Computed values

RPBE run on Al-for-Ni substitution at the Σ7 (321)[-111] STGB of CsCl-type NiAl, one antisite atom per 0.92 nm² (remark: not checked against measurements) finished: Rice-Wang change in the work of separation per antisite atom (negative if embrittling) (antisite atom at its most stable site on either fracture surface) = -0.38 eV
GGA-PBEsol run on Co replacing Si at the coincidence-lattice interface between Ru(0001) and Si-terminated CoSi2(111), one antisite atom per 0.86 nm², matched at 7:13 surface cells, rotated by 5.2°, Ru strained by 2% and 2% (remark: the same calculation in r2SCAN missed its lab check; an idealized interface, with no sites tried inside the Ru; the conductor would break within itself first) finished: Rice-Wang change in the work of separation per antisite atom (negative if embrittling) (antisite atom on the CoSi2 fracture surface) = -0.70 eV